Calculated properties

formula, space group, case, theory, remark, result
cubic intermetallic RuAl, Pm-3m, "defect pair of interstitial oxygen and off-center fluorine substituting for ruthenium, CsCl type structure, 108-site supercell, 2.90 Å apart, sharing no host neighbours, F beside 2 Al, O beside 2 Al", PBEsol on rescaled r2SCAN geometries, not checked against measurements; may include binding to the vacancy beside F, binding energy (positive for attraction) 1.152 eV
reaction Al(iPr-amd)(CH3)* → Al(CH3)* + iPr-amd* on Al/Cu-terminated θ-CuAl2(101), -, "iPr-amd: N,N'-diisopropylacetamidinate", rev-vdW-DF2, the surface itself rearranges, "d(Al–N) at the transition state for the bond being cleaved 2.82 Å; transition-state imaginary-mode wavenumber with immobile slab atoms, sign dropped 104 cm⁻¹; Bader charge on the adsorbate in the transition state (net) -0.34 e; ZPVE correction to the forward barrier height 0.00 eV"